Computed values

Formula	Space group	Case	Method	Remark	Result
GaPRh5	#123	-	r2SCAN meta-GGA	-	theoretical density 10.48 g/cm³; mean NN distance 2.463 angstrom; cell length a 3.908 angstrom; cell length c 6.383 angstrom; mean first-shell distance at the Rh site 2.577 angstrom
La4Ni3PdO10	P-1	-	HSE06 hybrid DFT	-	theoretical density 7.031 g/cm³; mean NN distance 2.034 angstrom; cell length a 5.594 angstrom; unit-cell parameter b 5.619 angstrom; cell length c 7.552 angstrom; mean bond length between the Pd site and its 4 nearest neighbours 1.996 angstrom
Au2CoCuIn	#156	-	GGA-PBEsol	-	theoretical density 12.33 g/cm³; mean NN distance 2.579 angstrom; cell length a 4.260 angstrom; cell length c 5.412 angstrom; mean bond length between the Cu site and its 8 nearest neighbours 2.769 angstrom
HgIn2Sc	#123	-	r2SCAN meta-GGA	-	theoretical density 8.942 g/cm³; mean NN distance 3.140 angstrom; cell length a 4.475 angstrom; cell length c 4.407 angstrom; mean bond length between the Hg site and its 12 nearest neighbours 3.148 angstrom
Se8TaW3	#44	-	r2SCAN+D3(BJ)	-	theoretical density 9.050 g/cm³; mean NN distance 2.538 angstrom; cell length a 3.341 angstrom; unit-cell parameter b 25.91 angstrom; cell length c 5.784 angstrom; mean bond length between the Ta site and its 6 nearest neighbours 2.566 angstrom
Ag4Au3In3Ni2	#156	-	r2SCAN meta-GGA	-	theoretical density 11.66 g/cm³; mean NN distance 2.773 angstrom; cell length a 3.034 angstrom; cell length c 26.50 angstrom; mean bond length between the Ni site and its 12 nearest neighbours 2.824 angstrom
Re3Ir	Pm-3m	+1% biaxial strain in the (001) plane	r2SCAN meta-GGA	-	theoretical density 21.24 g/cm³; mean NN distance 2.739 angstrom; minimum first-shell distance around Re 2.739 angstrom; maximum first-shell bond length around rhenium 2.767 angstrom; (001) out-of-plane strain -1.061 %
Ba2OsP2	#139	-	GGA-PBEsol	-	theoretical density 5.999 g/cm³; mean NN distance 2.596 angstrom; cell length a 4.523 angstrom; cell length c 14.26 angstrom; mean first-shell distance at the P site 2.207 angstrom
Ge2HfSSe5	#8	-	HSE06+D3	-	theoretical density 5.686 g/cm³; mean NN distance 2.495 angstrom; cell length a 6.286 angstrom; unit-cell parameter b 10.93 angstrom; cell length c 6.385 angstrom; conventional unit cell angle β 91.82 degrees
AlIr2Pt3	#65	-	GGA-PBEsol	-	theoretical density 19.09 g/cm³; mean NN distance 2.669 angstrom; cell length a 3.849 angstrom; unit-cell parameter b 11.59 angstrom; cell length c 7.779 angstrom; mean bond length between the Ir site and its 12 nearest neighbours 2.740 angstrom
CoSnTa	#189	-	r2SCAN meta-GGA	-	theoretical density 12.32 g/cm³; mean NN distance 2.556 angstrom; cell length a 6.690 angstrom; cell length c 3.740 angstrom; mean bond length between the Ta site and its 11 nearest neighbours 2.874 angstrom
HfO6TaZr	#65	-	r2SCAN meta-GGA	-	theoretical density 9.485 g/cm³; mean NN distance 2.164 angstrom; cell length a 5.045 angstrom; unit-cell parameter b 15.11 angstrom; cell length c 5.021 angstrom
PdW	#129	-	r2SCAN meta-GGA	-	theoretical density 15.62 g/cm³; mean NN distance 2.713 angstrom; cell length a 3.260 angstrom; cell length c 5.807 angstrom; mean bond length between the W site and its 14 nearest neighbours 2.899 angstrom
CdPbTe2	#123	-	r2SCAN meta-GGA	-	theoretical density 8.117 g/cm³; mean NN distance 3.222 angstrom; cell length a 4.151 angstrom; mean bond length between the Cd site and its 10 nearest neighbours 3.305 angstrom
LuMn2Si2	I4/mmm	-	r2SCAN meta-GGA	-	theoretical density 7.420 g/cm³; mean NN distance 2.491 angstrom; cell length a 3.828 angstrom; cell length c 10.42 angstrom; mean bond length between the Si site and its 5 nearest neighbours 2.379 angstrom
CaCd3O6Sn2	#99	-	r2SCAN+D3(BJ)	-	theoretical density 5.381 g/cm³; mean NN distance 2.208 angstrom; cell length a 4.111 angstrom; cell length c 12.98 angstrom; mean bond length between the Cd site and its 4 nearest neighbours 2.206 angstrom
B2 InRh	-	ε_biax = +1.5% in the (001) plane	r2SCAN meta-GGA	-	theoretical density 10.85 g/cm³; mean NN distance 2.788 angstrom; minimum first-shell distance around Rh 2.788 angstrom; maximum first-shell bond length around rhodium 2.788 angstrom; (001) out-of-plane strain -2.158 %
C10H2I2O2S2	#15	-	r2SCAN+D3(BJ)	-	theoretical density 2.724 g/cm³; mean NN distance 1.393 angstrom; cell length a 22.86 angstrom; unit-cell parameter b 5.710 angstrom; cell length c 18.27 angstrom; conventional unit cell angle β 105.1 degrees
CoMn5Si6	#71	-	GGA-PBEsol	not the ground state	theoretical density 5.302 g/cm³; mean NN distance 2.385 angstrom; cell length a 4.877 angstrom; unit-cell parameter b 7.710 angstrom; cell length c 8.365 angstrom; mean bond length between the Si site and its 6 nearest neighbours 2.397 angstrom
La2FeCdO6	R-3	-	r2SCAN meta-GGA	-	theoretical density 6.862 g/cm³; mean NN distance 2.056 angstrom; cell length a 5.807 angstrom; cell length c 13.47 angstrom; mean bond length between the Cd site and its 6 nearest neighbours 2.240 angstrom
In2Se2SnTe2	#44	-	r2SCAN meta-GGA	-	theoretical density 6.163 g/cm³; mean NN distance 2.785 angstrom; cell length a 5.893 angstrom; unit-cell parameter b 6.075 angstrom; cell length c 11.46 angstrom; mean first-shell distance at the In site 2.903 angstrom
Cu3Mg2Pd	#166	-	r2SCAN meta-GGA	-	theoretical density 6.507 g/cm³; mean NN distance 2.599 angstrom; cell length a 4.867 angstrom; cell length c 12.90 angstrom; mean bond length between the Pd site and its 6 nearest neighbours 2.568 angstrom
Np2Rh2Sn	#127	-	GGA-PBEsol	-	theoretical density 13.37 g/cm³; mean NN distance 2.766 angstrom; cell length a 7.436 angstrom; cell length c 3.589 angstrom; mean bond length between the Sn site and its 4 nearest neighbours 2.878 angstrom
antiperovskite Co3FeN	-	-1.2% [110] uniaxial strain	GGA-PBEsol	-	theoretical density 8.222 g/cm³; mean NN distance 1.986 angstrom; minimum first-shell distance around N 1.836 angstrom; maximum first-shell bond length around nitrogen 1.847 angstrom; mean transverse strain ε_trans 0.371 %